{"compound": "BaNiIO₆", "space_group": "No. 149", "method": "r2SCAN shifted to the HSE06 gap", "refractive index at long wavelengths": 2.01, "electronic permittivity": 4.04, "refractive index at 589 nm": 2.21, "birefringence at long wavelengths": 0.262, "birefringence at 589 nm": 0.496, "onset of direct absorption at 1 per μm [eV]": 2.32}
{"compound": "C16H12N6O6", "space_group": "P21/c", "method": "r2SCAN+rVV10 shifted to the HSE06 gap", "refractive index at long wavelengths": 1.89, "electronic permittivity": 3.57, "refractive index at 589 nm": 2.01, "birefringence at long wavelengths": 0.281, "birefringence at 589 nm": 0.325, "onset of direct absorption at 1 per μm [eV]": 2.33}